Crystal & Space group & System & Method & Remark & Result \\
\hline
CaCrNiAs2 & I-4m2, #119 & - & r²SCAN+rVV10 & doubtful & D(E) averaged from about 0.4 eV below to about 0.4 eV above EF 0.373 states/eV per atom; spin polarisation near the Fermi level 63.30 %; largest single-site spin moment (m_max) 2.744 μB \\
YCuAs2 & C2/m, #12 & Al atom occupying an As lattice site (Al(As)) (4-fold site), substitution level 1/16 & r²SCAN+rVV10 & doubtful: the cells may differ in a second way, such as a distortion that only some of them made, so their differences needn't come from the stated change & D(E) averaged from about 0.4 eV below to about 0.4 eV above EF 0.261 states/eV per atom \\
Pd6Ge2Sb & P31m & Pb substituting for Sb, 1 in 6 & PBEsol & - & D(E) averaged from about 0.4 eV below to about 0.4 eV above EF 0.225 states/eV per atom \\
AgCu8Sn3 & C2, #5 & - & vdW-DF-C09 & doubtful & D(E) averaged from about 0.4 eV below to about 0.4 eV above EF 0.260 states/eV per atom \\
Hf2PtGe2 & C2/m, #12 & Fe atom occupying a Pt lattice site (Fe(Pt)), 25% Fe doping & HSE06 & - & D(E) averaged from about 0.4 eV below to about 0.4 eV above EF 0.323 states/eV per atom \\
In5Al & Fmmm, #69 & neutral Al-on-In antisite (Al(In)) (10-fold site), 24-site supercell & LDA & - & D(E) averaged from about 0.4 eV below to about 0.4 eV above EF 0.459 states/eV per atom \\
Sr3YPd8 & Cm & neutral Pd vacancy (site 3 of 4), 36-atom cell & HSE06 & - & D(E) averaged from about 0.4 eV below to about 0.4 eV above EF 0.345 states/eV per atom \\
AuCu5Zn2 & Pbam, #55 & Ni atom occupying an Au lattice site (Ni(Au)), substitution level 1/4 & HSE06 & - & D(E) averaged from about 0.4 eV below to about 0.4 eV above EF 0.225 states/eV per atom \\